DFT results

Calculations on the etch step (*Ge)SiCl3 + *Ge-Cl → *Ge-*Ge + SiCl4(g), where the two that stay were already bonded before the step (SiCl4 leaving, with a neighbour's Cl; once the site has reacted with 2 HCl) on (2×1)-reconstructed Si₀.₅Ge₀.₅(100) surface with each dimer atom terminated by one chlorine atom (initial d(Si-Cl) = 2.03, 2.03, 2.04 Å and d(Si-Ge) = 2.43 Å at the reacting Si, 2.43 Å bond broken, cell area 1.22 nm²) with HSE06-D3(BJ)//r2SCAN+rVV10 (remark: includes the strain of a crowded layer; its k-points omit Γ, so the gap may be too wide; one random arrangement of the alloy) yield a theoretical gap between the highest occupied and lowest unoccupied levels of the thin slab before reaction, including surface states of 2.01 eV, a slab valence band maximum (VBM) including surface states, relative to vacuum, before reaction of -6.56 eV, a lowest unoccupied orbital energy of the initial slab on the absolute vacuum scale of -4.55 eV and a theoretical thin-slab bandgap (transition state, surface states included) of 1.60 eV.

Calculations on the decomposition of (CH₃)₃CNH* into (CH₃)₃CN* and H* over the Mo/Si-terminated (110) facet of MoSi₂ in its tetragonal phase with RPBE//rev-vdW-DF2 yield a forward activation barrier from the adsorbed reactant of 0.83 eV.

Calculations on the etch step (*Si)2(*SiF)SiF → the surface without it + SiF2(g) (SiF2 leaving, with its neighbour's F; once the site has reacted with 1 F2) on clean Si(100) surface in the p(2×2) buckled-dimer reconstruction (in-plane supercell area: 1.18 nm2) with RPBE//r2SCAN+rVV10 (remark: r2SCAN+rVV10 missed its lab check on desorption; for the first to leave a perfect terrace; its electronic state is in doubt; other bonds change too) yield a product desorption energy of 0.95 eV.

With LAK, we obtain for zirconium nickel phosphide (Zr₄NiP) (P4/mcc, No. 124) (r2SCAN lattice parameters and atomic positions) a specific Sharvin conductance, (001) plane of 0.427 ×10¹⁵ S/m², a specific Sharvin conductance, (100) plane of 0.359 ×10¹⁵ S/m², a specific Sharvin conductance, (110) plane of 0.367 ×10¹⁵ S/m², a specific Sharvin conductance, (101) plane of 0.418 ×10¹⁵ S/m² and a specific Sharvin conductance, (111) plane of 0.409 ×10¹⁵ S/m².